## α-cristobalite SiO2(101) with 4.9 single silanols per nm², band of the umbrella of CH3 bonded to N (mixed with the antisymmetric deformation of CH3 bonded to N; 7 modes per cell) at the reacting site after the step Mg-O-H* + Hf(NMe2)4 → Mg-O-Hf(NMe2)3* + HNMe2 (earlier: MgCp2 binds at O-H and loses Cp as CpH, then H2O replaces the grafted group's Cp with OH, releasing CpH), 1.6 nm² cell
r²SCAN+rVV10 results
remark: such values missed their lab check in r2SCAN+rVV10; the product may have lower forms
harmonic wavenumber of the band's lowest mode: 1427 cm-1
harmonic wavenumber of the band's highest mode: 1460 cm-1